Computed values

potassium tetrafluoropalladate(II) [C2/m, No. 12] by DFT-r2SCAN → net magnetization 0.00 Bohr magnetons per atom